First-principles data

Task: estimate the TM result for Ir<sub>2</sub>BaB<sub>2</sub> (I4/mmm, no. 139).
Answer: density of states within about 0.4 eV of the Fermi energy 0.283 states/eV per atom

Q: What does DFT (r2SCAN) give for the I<sub>Te</sub> defect in CuSbTe (P2<sub>1</sub>3, no. 198) (1 in 8)?
A: The density of states within about 0.4 eV of the Fermi energy is 0.529 states/eV per atom.

Q: What does HISS give for the Ru<sub>Ir</sub> defect in Ni<sub>7</sub>Ir (Fm-3m, no. 225) (1 in 4)?
A: The density of states within about 0.4 eV of the Fermi energy is 0.238 states/eV per atom, the spin polarization near E<sub>F</sub> is -35.21 % and the max. atomic spin moment m<sub>s</sub> is 1.685 μB.

Task: estimate the DFT (LDA) result for a (100) film of Mn5Ge (about 7 Å thick) (remark: doubtful).
Answer: work function φ 4.60 eV